Computed values

CaCuRuGe2 (space group I-4m2, No. 119) was studied in PET-OMat-S (machine-learned potential), where its c44 equals 48.72 GPa, its Voigt-Reuss-Hill Poisson ratio ν_VRH equals 0.315, its longitudinal wave speed cL in a polycrystal equals 4.679 km s⁻¹, its S-wave velocity of the polycrystalline material equals 2.434 km s⁻¹ and its Debye temperature from elastic constants equals 309.7 K. LaSc2Ni (space group P4/mmm, No. 123) was studied in PET-OMat-S (machine-learned potential), where its c44 equals 27.24 GPa, its Voigt-Reuss-Hill Poisson ratio ν_VRH equals 0.294, its longitudinal wave speed cL in a polycrystal equals 3.962 km s⁻¹, its S-wave velocity of the polycrystalline material equals 2.139 km s⁻¹ and its Debye temperature from elastic constants equals 250.1 K. Hg2SnSiAs4 (space group I-4, No. 82) was studied in PET-MAD-S 1.6 (machine-learned potential), where its c44 equals 38.57 GPa, its Voigt-Reuss-Hill Poisson ratio ν_VRH equals 0.299, its longitudinal wave speed cL in a polycrystal equals 3.818 km s⁻¹, its S-wave velocity of the polycrystalline material equals 2.046 km s⁻¹ and its Debye temperature from elastic constants equals 228.8 K. Within SevenNet-l3i5 (machine-learned potential), In6GaP4As3 (space group R3m) is found to have a c44 of 27.59 GPa, a Voigt-Reuss-Hill Poisson ratio ν_VRH of 0.272, an empirically predicted hardness HV of 4.561 GPa, a longitudinal wave speed cL in a polycrystal of 4.450 km s⁻¹, a S-wave velocity of the polycrystalline material of 2.489 km s⁻¹ and a Debye temperature from elastic constants of 275.2 K. CaNi4GeP2 (space group P4/mmm, No. 123) was studied in PET-OMat-S (machine-learned potential), where its c44 equals 71.12 GPa, its Voigt-Reuss-Hill Poisson ratio ν_VRH equals 0.309, its longitudinal wave speed cL in a polycrystal equals 5.721 km s⁻¹, its S-wave velocity of the polycrystalline material equals 3.006 km s⁻¹ and its Debye temperature from elastic constants equals 415.1 K. AgCuIn4 (space group P4/mmm, No. 123) was studied in MACE-MPA-0 (machine-learned potential), where its c44 equals 16.98 GPa, its Voigt-Reuss-Hill Poisson ratio ν_VRH equals 0.350, its longitudinal wave speed cL in a polycrystal equals 3.096 km s⁻¹, its S-wave velocity of the polycrystalline material equals 1.486 km s⁻¹ and its Debye temperature from elastic constants equals 173.5 K. ordered InP0.5Sb0.5 (space group R3m, No. 160) was studied in MACE-MPA-0 (machine-learned potential), where its c44 equals 15.99 GPa, its Voigt-Reuss-Hill Poisson ratio ν_VRH equals 0.331, its empirically predicted hardness HV equals 2.759 GPa, its longitudinal wave speed cL in a polycrystal equals 3.770 km s⁻¹, its S-wave velocity of the polycrystalline material equals 1.895 km s⁻¹ and its Debye temperature from elastic constants equals 201.0 K. ZrIr2In (space group P4/mmm, No. 123) was studied in MACE-MPA-0 (machine-learned potential), where its c44 equals 82.18 GPa, its Voigt-Reuss-Hill Poisson ratio ν_VRH equals 0.325, its longitudinal wave speed cL in a polycrystal equals 4.606 km s⁻¹, its S-wave velocity of the polycrystalline material equals 2.346 km s⁻¹ and its Debye temperature from elastic constants equals 302.6 K. Rb3SbF6 (space group R3, No. 146) was studied in PET-MAD-S 1.6 (machine-learned potential), where its c44 equals 5.67 GPa, its Voigt-Reuss-Hill Poisson ratio ν_VRH equals 0.387, its longitudinal wave speed cL in a polycrystal equals 2.920 km s⁻¹, its S-wave velocity of the polycrystalline material equals 1.252 km s⁻¹ and its Debye temperature from elastic constants equals 153.8 K. Within SevenNet-0 (machine-learned potential), CaY2InN (space group P4/mmm, No. 123) is found to have a c44 of 31.31 GPa, a Voigt-Reuss-Hill Poisson ratio ν_VRH of 0.279, a longitudinal wave speed cL in a polycrystal of 4.712 km s⁻¹, a S-wave velocity of the polycrystalline material of 2.611 km s⁻¹ and a Debye temperature from elastic constants of 304.6 K. Within PET-OMat-S (machine-learned potential), B4NP2As (space group R3m) is found to have a c44 of 117.5 GPa, a Voigt-Reuss-Hill Poisson ratio ν_VRH of 0.339, an empirically predicted hardness HV of 8.721 GPa, a longitudinal wave speed cL in a polycrystal of 8.005 km s⁻¹, a S-wave velocity of the polycrystalline material of 3.953 km s⁻¹ and a Debye temperature from elastic constants of 595.8 K. Within PET-OMat-S (machine-learned potential), ordered AlP0.4As0.6 (space group I-4m2, No. 119) is found to have a c44 of 53.73 GPa, a Voigt-Reuss-Hill Poisson ratio ν_VRH of 0.259, an empirically predicted hardness HV of 6.303 GPa, a longitudinal wave speed cL in a polycrystal of 6.415 km s⁻¹, a S-wave velocity of the polycrystalline material of 3.657 km s⁻¹ and a Debye temperature from elastic constants of 429.1 K. Within PET-OMAD-S (machine-learned potential), CaSiN2 (space group I-42d, No. 122) is found to have a c44 of 104.3 GPa, a Voigt-Reuss-Hill Poisson ratio ν_VRH of 0.275, a longitudinal wave speed cL in a polycrystal of 8.391 km s⁻¹, a S-wave velocity of the polycrystalline material of 4.674 km s⁻¹ and a Debye temperature from elastic constants of 678.4 K. BaPdLiGa (space group R3m, No. 160) was studied in PET-OMat-S (machine-learned potential), where its c44 equals 5.05 GPa, its Voigt-Reuss-Hill Poisson ratio ν_VRH equals 0.384, its longitudinal wave speed cL in a polycrystal equals 3.044 km s⁻¹, its S-wave velocity of the polycrystalline material equals 1.322 km s⁻¹ and its Debye temperature from elastic constants equals 151.3 K. BeZnGe2As4 (space group I-42m) was studied in PET-OMAD-S (machine-learned potential), where its c44 equals 53.86 GPa, its Voigt-Reuss-Hill Poisson ratio ν_VRH equals 0.247, its longitudinal wave speed cL in a polycrystal equals 4.853 km s⁻¹, its S-wave velocity of the polycrystalline material equals 2.814 km s⁻¹ and its Debye temperature from elastic constants equals 337.3 K. Ga2SiS (space group I-42d, No. 122) was studied in MACE-MPA-0 (machine-learned potential), where its c44 equals 31.03 GPa, its ω_max(Γ) of the simulation cell equals 311.4 cm^-1, its Voigt-Reuss-Hill Poisson ratio ν_VRH equals 0.311, its longitudinal wave speed cL in a polycrystal equals 5.122 km s⁻¹, its S-wave velocity of the polycrystalline material equals 2.682 km s⁻¹ and its Debye temperature from elastic constants equals 319.3 K. Ba2YO4 (space group I4/mmm) was studied in PBEsol, where its c44 equals 36.20 GPa, its Voigt-Reuss-Hill Poisson ratio ν_VRH equals 0.291, its longitudinal wave speed cL in a polycrystal equals 5.056 km s⁻¹, its S-wave velocity of the polycrystalline material equals 2.747 km s⁻¹ and its Debye temperature from elastic constants equals 348.5 K. Within PBEsol, RbK2LuBr6 (space group R3, No. 146) is found to have a c44 of 6.05 GPa, a Voigt-Reuss-Hill Poisson ratio ν_VRH of 0.351, a longitudinal wave speed cL in a polycrystal of 2.342 km s⁻¹, a S-wave velocity of the polycrystalline material of 1.123 km s⁻¹ and a Debye temperature from elastic constants of 111.8 K. Within HSE12s, ZrIrLiAl (space group F-43m, No. 216) is found to have a c44 of 82.77 GPa, a Voigt-Reuss-Hill Poisson ratio ν_VRH of 0.302, a longitudinal wave speed cL in a polycrystal of 5.332 km s⁻¹, a S-wave velocity of the polycrystalline material of 2.840 km s⁻¹ and a Debye temperature from elastic constants of 379.5 K. CaInAlGe2 (space group P3m1, No. 156) was studied in MACE-MPA-0 (machine-learned potential), where its c44 equals 22.17 GPa, its Voigt-Reuss-Hill Poisson ratio ν_VRH equals 0.293, its longitudinal wave speed cL in a polycrystal equals 4.143 km s⁻¹, its S-wave velocity of the polycrystalline material equals 2.243 km s⁻¹ and its Debye temperature from elastic constants equals 259.0 K. Hf2MnPd (space group Fm-3m, No. 225) was studied in r2SCAN, where its c44 equals 59.20 GPa, its Voigt-Reuss-Hill Poisson ratio ν_VRH equals 0.344, its longitudinal wave speed cL in a polycrystal equals 4.405 km s⁻¹, its S-wave velocity of the polycrystalline material equals 2.148 km s⁻¹ and its Debye temperature from elastic constants equals 280.6 K. Within PET-MAD-S 1.6 (machine-learned potential), ZrV5C6 (space group P4/mmm) is found to have a c44 of 122.9 GPa, a Voigt-Reuss-Hill Poisson ratio ν_VRH of 0.230, a longitudinal wave speed cL in a polycrystal of 8.545 km s⁻¹, a S-wave velocity of the polycrystalline material of 5.059 km s⁻¹ and a Debye temperature from elastic constants of 779.4 K. Within SevenNet-0 (machine-learned potential), TaMoRu3Co3 (space group P4mm, No. 99) is found to have a c44 of 76.06 GPa, a Voigt-Reuss-Hill Poisson ratio ν_VRH of 0.406, a longitudinal wave speed cL in a polycrystal of 5.116 km s⁻¹, a S-wave velocity of the polycrystalline material of 2.033 km s⁻¹ and a Debye temperature from elastic constants of 289.4 K. Within PBEsol, Ga4AlSb2As3 (space group R3m, No. 160) is found to have a c44 of 31.53 GPa, a Voigt-Reuss-Hill Poisson ratio ν_VRH of 0.259, an empirically predicted hardness HV of 5.198 GPa, a longitudinal wave speed cL in a polycrystal of 4.547 km s⁻¹, a S-wave velocity of the polycrystalline material of 2.594 km s⁻¹ and a Debye temperature from elastic constants of 293.0 K. Within PET-OMAD-S+D3(BJ) (machine-learned potential), Ga2AlNP2 (space group P3m1, No. 156) is found to have a c44 of 43.15 GPa, a Voigt-Reuss-Hill Poisson ratio ν_VRH of 0.304, an empirically predicted hardness HV of 6.981 GPa, a longitudinal wave speed cL in a polycrystal of 6.373 km s⁻¹, a S-wave velocity of the polycrystalline material of 3.382 km s⁻¹ and a Debye temperature from elastic constants of 441.1 K. Within PET-OMAD-S (machine-learned potential), HfAgSn2 (space group P4/mmm, No. 123) is found to have a c44 of 34.71 GPa and a Voigt-Reuss-Hill Poisson ratio ν_VRH of 0.373. Within PBEsol, Ba2MgAl7 (space group P-4m2, No. 115) is found to have a c44 of 46.16 GPa, a Voigt-Reuss-Hill Poisson ratio ν_VRH of 0.205, a longitudinal wave speed cL in a polycrystal of 5.479 km s⁻¹, a S-wave velocity of the polycrystalline material of 3.336 km s⁻¹ and a Debye temperature from elastic constants of 382.3 K. Pb4HgS3Se2 (space group I4mm, No. 107) was studied in MACE-MPA-0 (machine-learned potential), where its c44 equals 10.38 GPa, its Voigt-Reuss-Hill Poisson ratio ν_VRH equals 0.304, its longitudinal wave speed cL in a polycrystal equals 2.874 km s⁻¹, its S-wave velocity of the polycrystalline material equals 1.524 km s⁻¹ and its Debye temperature from elastic constants equals 167.8 K. TaNb2Si2 (space group P4/mbm, No. 127) was studied in PET-MAD-S 1.6 (machine-learned potential), where its c44 equals 97.62 GPa, its Voigt-Reuss-Hill Poisson ratio ν_VRH equals 0.248, its longitudinal wave speed cL in a polycrystal equals 5.925 km s⁻¹, its S-wave velocity of the polycrystalline material equals 3.431 km s⁻¹ and its Debye temperature from elastic constants equals 452.1 K. Within PET-OMat-S (machine-learned potential), La2SbSe (space group P4/mmm, No. 123) is found to have a c44 of 16.72 GPa, a Voigt-Reuss-Hill Poisson ratio ν_VRH of 0.284, a longitudinal wave speed cL in a polycrystal of 4.005 km s⁻¹, a S-wave velocity of the polycrystalline material of 2.200 km s⁻¹ and a Debye temperature from elastic constants of 230.3 K. SrMgAu2Si2 (space group P-3m1, No. 164) was studied in PET-OMAD-S (machine-learned potential), where its c44 equals 31.74 GPa, its Voigt-Reuss-Hill Poisson ratio ν_VRH equals 0.276, its longitudinal wave speed cL in a polycrystal equals 4.049 km s⁻¹, its S-wave velocity of the polycrystalline material equals 2.253 km s⁻¹ and its Debye temperature from elastic constants equals 276.3 K. Hf4RuCo (space group I422, No. 97) was studied in PET-OMat-S (machine-learned potential), where its c44 equals 13.88 GPa and its Voigt-Reuss-Hill Poisson ratio ν_VRH equals 0.443.